Calculated properties

## hexagonal La2O3(0001) hydroxylated to 10.0 OH groups/nm², N atom (in C4H13HfN2O; bonded to 2 C and Hf; accepting an H bond from O; one of 2 alike) of the adsorbed product of the step O-Hf(NMe2)3* + H2O → O-Hf(NMe2)2(OH)* + HNMe2 (earlier: Hf(NMe2)4 binds at O-H and loses NMe2 as HNMe2), 0.83 nm⁻² coverage
r2SCAN ΔSCF on r2SCAN+rVV10 geometries results
remark: not checked against measurements; one of several forms of this termination; the surface is metastable, as it has a lower form; the product may have lower forms
ΔBE_initial(N 1s) relative to N bound to 2 C and Hf in gas-phase TDMAHf: -1.21 eV

## gas-phase protolysis Pt(MeCp)(CH3)F2 + HF → Pt(MeCp)F3 + CH4
PW6B95-D3(BJ)//ωB97X-D3(BJ) results
remark: the same calculation in ωB97M-V missed its lab check on transition metals' reaction enthalpies
reaction enthalpy ΔH_r (298 K): 49.9 kJ mol⁻¹

## polar orthorhombic (Pca21) HfO2 with Se on 3.12% of the anion sites, stress-free, Hf32O62Se2 cell, uniform polarization reversal through the tetragonal structure
LDA results
remark: the same calculation in r2SCAN+rVV10 missed its lab check; the tetragonal structure is distorted; real films switch at far lower fields
forward intrinsic coercive field (maximum-slope estimate from the switching path): 17.9 MV/cm
E_c,int from the path's maximum slope, backward direction: 23.5 MV/cm

## amorphous In-Ga mixed oxide with a molar In-to-Ga ratio of 3:1, O atom (bonded to 2 In and 1 Ga; 2.59 Å from the defect) at interstitial H (charge -1; as a hydroxyl; nearest metals In at 2.5 Å, Ga at 2.7 Å, In at 2.8 Å, In at 2.8 Å and In at 3.1 Å)
r2SCAN results
remark: not checked against measurements; a learned potential made the glass; metals trap two of the electrons, and in HSE06 such forms are almost never as stable as charge +1; without the cell's charged background, about 0.2 eV higher per unit of positive charge; with the core hole its sign may differ
initial-state chemical shift of the O 1s binding energy from its mean in the defect-free film: -0.28 eV
defect-induced initial-state shift in the O 1s binding energy of the same atom: -0.21 eV